Simulation summary

TASK run on O vacancy with added NH near the interface of SiO2 on Si0.5Ge0.5(001) strained to Si, distance from interface 1 into the Si₀.₅Ge₀.₅: 0.3 Å (remark: one site in one model; a metastable level in HSE06; the passivant doesn't stay bonded at the defect; its rebonding leaves an atom further out short of a bond; the same calculation in HSE06 missed its lab check) finished: thermodynamic charge-state transition energy (-1/-2) from the valence band top of Si₀.₅Ge₀.₅ = 0.45 eV
HSE06 run on interstitial H near the interface of HfO2/SiO2 on Si0.5Ge0.5(001) strained to Si, 0.6 Å into the amorphous SiO2 from interface 1, the upper (001) face of Si0.5Ge0.5 against SiO2, bonded to 1 Ge + 1 Si at charge +1, bonded to 1 Si at charge -1 (remark: one site in one model; its rebonding leaves an atom further out short of a bond; its depth differs with its charge; this method missed its lab check) finished: thermodynamic charge-state transition energy (+1/0) from the valence band top of Si₀.₅Ge₀.₅ = 0.28 eV, CTL (+1/0) depth below the Si₀.₅Ge₀.₅ CBM = 0.46 eV, ε(+1/0) − E_VBM, a-SiO₂ = 4.72 eV, separation between the amorphous SiO₂ conduction-band edge and the +1/0 trap level, EC − Et = 2.75 eV, ε(+1/0) − E_VBM, a-HfO₂ = 3.98 eV, separation between the amorphous HfO₂ conduction-band edge and the +1/0 trap level, EC − Et = 1.57 eV
HISS run on V_Si near the fully strained Si₀.₅Ge₀.₅/Si(001) heterointerface, 7.5 Å on the Si side of interface 1, site bonded to 4 Si atoms (remark: one site in one model; one charge is only metastable; the same calculation in HSE06 missed its lab check) finished: thermodynamic charge-state transition energy (+2/+1) from the valence band top of Si₀.₅Ge₀.₅ = -0.34 eV, thermodynamic charge-state transition energy (+1/0) from the valence band top of Si₀.₅Ge₀.₅ = -0.08 eV